formation of MoO(NH2)* and H2O* from MoO(H2O)(NH2)* on the Mo/N-terminated (001) facet of β-phase Mo2N by harmonic transition-state theory on RPBE//rev-vdW-DF2 (remark: the saddle is mainly another motion than the bond's breaking) -> log10 of the forward rate constant in s⁻¹ at 200 °C 10.1, log10 of the forward rate constant in s⁻¹ at 300 °C 10.7, log10 of the forward rate constant in s⁻¹ at 400 °C 11.1, log10 of the reverse rate coefficient in s⁻¹ per surface site at 300 °C, for unit coverages of the reacting species 10.5
Al(C2H5)Cl2* → Al(C2H5)Cl* + Cl* on Al/Ir-terminated IrAl(110) by harmonic transition-state theory on r2SCAN+rVV10//rev-vdW-DF2 (remark: the same calculation in rev-vdW-DF2 missed its lab check on barriers) -> log10 of the forward rate constant in s⁻¹ at 200 °C 10.3, log10 of the forward rate constant in s⁻¹ at 300 °C 10.8, log10 of the forward rate constant in s⁻¹ at 400 °C 11.1, log10 of the reverse rate coefficient in s⁻¹ per surface site at 300 °C, for unit coverages of the reacting species 10.7, log10 of the reaction probability per gas-surface collision at 300 °C 0.0